With SevenNet-l3i5 (machine-learned potential), we obtain for LiAuAsCl in Pmmn a V/N of 23.1 Å3/atom.

Calculations on the rutile titania (100) surface in P4$_2$/mnm (9.2 Å thick layer) with HSEsol yield a conduction band minimum below the vacuum level of 4.84 eV. When TiO2 (rutile, P42/mnm) is measured, the electron affinity is 3.9 eV (approximate).

With PBE, we obtain for silver tin diselenide in R$\bar{3}$m a D(E) averaged from about 0.2 eV below to about 0.2 eV above E$_F$ of 0.254 states/eV per atom and a mean carrier speed at the Fermi energy of 8.713 10⁵ m/s.

With WC, we obtain for the (11-20) surface of ZnInAlO4 in R3m (4.9 Å film) a valence band maximum below the vacuum level of 5.67 eV.

With r2SCAN+D3(BJ), we obtain for the In$_2$Ga$_3$As$_5$ (11$\bar{2}$0) surface in R3m (6.2 Å thick layer) a conduction band minimum below the vacuum level of 4.65 eV.

With PBE, we obtain for the Ru$_2$PSb (010) surface in Pmn2$_1$ (19.4 Å thick layer) a work function Φ of 4.35 eV.

Calculations on SnPb$_2$Se$_2$Te in Immm with PET-OMat-S (machine-learned potential) yield a V/N of 31.0 Å3/atom.

With PET-MAD-S 1.6 (machine-learned potential), we obtain for a neutral Mg interstitial in Pb2Mg3As2O2 in I4/mmm (36-atom cell, from the pure elements) a formation energy E$_f$ of 1.44 eV.

With PBEsol+D3(BJ), we obtain for the In$_3$AsSb$_2$ (11$\bar{2}$0) surface in P$\bar{3}$m1 (4.1 Å thick layer) (remark: doubtful: it includes the strain energy of another functional's geometry) a surface energy of 0.74 J/m².

Calculations on a neutral Ag vacancy in CoAgAs$_4$ in P2$_1$/c (24-atom simulation cell, with respect to the elemental phases) with PBEsol (remark: doubtful: it includes the strain energy of another functional's geometry) yield a formation energy E$_f$ of 0.09 eV.

Calculations on a neutral Zn vacancy in HgZnTe$_2$ in R3m (28-atom simulation cell, with respect to the elemental phases) with PBE yield a formation energy E$_f$ of 2.12 eV.

Calculations on SnGeSi$_2$O$_8$ in P1 with PBE yield a m$_e$* of 0.69 m0.

With PBEsol, we obtain for neutral antisite Co on the Tb sublattice in TbLaCo$_4$ in F$\bar{4}$3m (24-atom simulation cell, with respect to the elemental phases) a formation energy E$_f$ of 1.97 eV.

Calculations on the WMo$_2$ (010) surface in Fmmm (11.2 Å thick layer) with PBE yield a D(E) averaged from about 0.2 eV below to about 0.2 eV above E$_F$ of 0.777 states/eV per atom.

Calculations on SiSn in Cm with r2SCAN yield a length of lattice vector a of 7.372 angstrom, a unit-cell edge length b of 12.77 angstrom and a unit-cell parameter c of 17.50 angstrom.

Calculations on the CoFe (001) surface in Cmme (7.9 Å thick layer) with r2SCAN yield a D(E) averaged from about 0.2 eV below to about 0.2 eV above E$_F$ of 0.780 states/eV per atom, an electron spin polarization in an energy window around E$_F$ of -67.10 % and a maximum spin magnetic moment on a single atom of 2.873 Bohr magnetons.

With PET-OMat-S (machine-learned potential), we obtain for VNiSi in F$\bar{4}$3m a G$_{VRH}$ of 72.45 GPa, a Young's modulus (Voigt–Reuss–Hill average) of 188.5 GPa, a second-order elastic constant C$_{11}$ of 237.8 GPa, a second-order elastic constant C$_{12}$ of 118.1 GPa and a second-order elastic constant C$_{44}$ of 82.33 GPa.

With PBE, we obtain for Mg substituting for Al in Ga2AlAs3 in I-4m2 (1 in 5) a substitution energy of 0.74 eV.

Calculations on Al substituting for Sn (site 3 of 3) in CuSn3O4 in P4mm (16.7% Al) with rev-vdW-DF2 yield a D(E) averaged from about 0.4 eV below to about 0.4 eV above E$_F$ of 0.097 states/eV per atom.

Calculations on a Pb-for-Al substitution in In$_2$AlSb$_3$ in P3m1 (site fraction 1/4) with LDA (remark: doubtful: it includes the strain energy of another functional's geometry) yield a substitution energy of 0.90 eV.

Calculations on P substituting for Se (site 1 of 2) in KNaLi2Se2 in P4mm (under +1% of biaxial strain in the (001) plane, 25% P) with PBE yield a calculated largest spacing between adjacent energy levels near the Fermi level of 1.512 eV and a calculated HOMO-LUMO gap of 0.000 eV.

Calculations on InGa$_2$SbAs$_2$ in C2 with r2SCAN+D3(BJ) (remark: doubtful: the gap is so narrow that the bands may be crossed or inverted) yield a calculated VBM–CBM gap of 0.03 eV.

With PBE, we obtain for the FeB-type titanium monosilicide (001) surface in Pnma (4.9 Å thick layer) a D(E) averaged from about 0.2 eV below to about 0.2 eV above E$_F$ of 1.156 states/eV per atom.

Calculations on a sheet of BiSbSe2Te in C2/m (1 layer) with vdW-DF-cx (remark: doubtful: it includes the strain energy of another functional's geometry) yield an E$_f$ of -0.20 eV atom⁻¹.

Calculations on a sheet of SnGeS$_4$ in P2/m (1L) with LDA yield a conduction band minimum below the vacuum level of 5.65 eV.

Calculations on In3NPAs in P3m1 with rSCAN yield a D(E) averaged from about 0.4 eV below to about 0.4 eV above E$_F$ of 0.094 states/eV per atom.

With PBEsol, we obtain for the (110) surface of LiMg2Pt in Fm-3m (9.0 Å film) a mean distance to the closest neighbouring atom of 2.688 angstrom, a film thickness measured between the outermost atomic centers of 6.934 angstrom and a shortest interatomic distance of 2.623 angstrom.

With PBE, we obtain for the ZrSiC$_2$ (11$\bar{2}$0) surface in P6$_3$mc (8.2 Å thick layer) (remark: doubtful: it includes the strain energy of another functional's geometry) a surface energy of 1.03 J/m².

Calculations on a sheet of bismuth telluride iodide in P3m1 (2L) with HSE06@PBE yield a calculated VBM–CBM gap of 1.69 eV. Experiment gives bulk BiTeI (P3m1) an optical gap of 0.46 eV (E parallel to c, possibly direct transition).

With WC, we obtain for a (001) film of Zr2Ag (about 12 Å thick) a calculated VBM–CBM gap of 0.00 eV.

Calculations on the (11-20) surface of hexagonal-diamond Ge in P63/mmc (12.0 Å film, hydrogen-capped) with HSE06 yield a calculated direct band gap of 1.636 eV.

Calculations on W$_4$Se$_7$S in R3m with r2SCAN+D3(BJ) yield a harmonic average of the effective mass of holes over crystal directions of 0.800 m0.